formula, symmetry, theory, result, expt.
ordered Sr₀.₅Ca₀.₅O₂, C2/m, r2SCAN, mass density 4.09 g/cm³; ΔE vs. competing phases 53 meV/atom; E_coh per atom 4.62 eV atom⁻¹, -
B7 Fe3 I1 O13, R3c, r2SCAN+U, mass density 4.16 g/cm³; ΔE vs. competing phases -47 meV/atom, -
Cd2 Mg1 S3, Imm2, r2SCAN+rVV10, mass density 3.96 g/cm³; ΔE vs. competing phases 21 meV/atom; E_coh per atom 3.35 eV atom⁻¹, -
Na6 O6 Te1, P2₁/c, r2SCAN, mass density 3.58 g/cm³; ΔE vs. competing phases 43 meV/atom; E_coh per atom 3.59 eV atom⁻¹, -
Ba1 F8 Y2, I222, r2SCAN, mass density 5.16 g/cm³; ΔE vs. competing phases 53 meV/atom; E_coh per atom 5.95 eV atom⁻¹, Ba1 F8 Y2 (C2/m): density = 5 g/cm³
Ge1 Pt3 Y1, P4mm, r2SCAN, mass density 13.30 g/cm³; ΔE vs. competing phases -1 meV/atom; E_coh per atom 5.99 eV atom⁻¹; Fermi-level density of states 0.40 per eV per atom, -
B2 Hf1 V2, I4/mmm, r2SCAN, mass density 8.79 g/cm³; ΔE vs. competing phases 44 meV/atom; E_coh per atom 6.32 eV atom⁻¹; Fermi-level density of states 0.36 per eV per atom, -
As1 Sb2 Se2, C2/m, r2SCAN+rVV10, mass density 5.95 g/cm³; ΔE vs. competing phases -4 meV/atom; E_coh per atom 3.01 eV atom⁻¹, -
RuO3, P6322, r2SCAN+rVV10, mass density 5.97 g/cm³; ΔE vs. competing phases 71 meV/atom; E_coh per atom 4.67 eV atom⁻¹; Fermi-level density of states 0.31 per eV per atom, -
LuSb3O9, P21/m, r2SCAN+rVV10, mass density 7.31 g/cm³; ΔE vs. competing phases -10 meV/atom; E_coh per atom 4.97 eV atom⁻¹, -
Li1 Na2 P1, P6₃/mmc, r2SCAN+rVV10, mass density 1.76 g/cm³; ΔE vs. competing phases -3 meV/atom; E_coh per atom 2.43 eV atom⁻¹, -
Nb2VSnH, Ama2, r2SCAN, mass density 8.12 g/cm³; ΔE vs. competing phases 25 meV/atom; E_coh per atom 4.87 eV atom⁻¹; Fermi-level density of states 0.28 per eV per atom, -
Ca4YSe5, I4/mmm, r2SCAN, mass density 4.20 g/cm³; ΔE vs. competing phases 10 meV/atom; E_coh per atom 4.77 eV atom⁻¹; Fermi-level density of states 0.16 per eV per atom, -
monoclinic Na₂B₁₂H₁₂, -, r2SCAN, mass density 1.22 g/cm³; ΔE vs. competing phases -100 meV/atom; E_coh per atom 4.38 eV atom⁻¹, -
Ba1 O3 Sr2, Immm, r2SCAN, mass density 5.34 g/cm³; ΔE vs. competing phases 31 meV/atom, -
Hf3 Mn8 V1, P3m1, r2SCAN, mass density 9.20 g/cm³; ΔE vs. competing phases 49 meV/atom; E_coh per atom 4.27 eV atom⁻¹; Fermi-level density of states 0.47 per eV per atom, -